DFT results

## Ga$_5$AlAs$_6$ (R3), $\mathrm{As_{Ga}}^{0}$ defect (site 1 of 3), pure-element reservoirs, 24-atom supercell
PBEsol results
formation energy E$_f$: 1.93 eV

## tetragonal magnesium dihydride, (100) surface, 6.7 Å thick layer
PBEsol results
electron affinity χ: 2.86 eV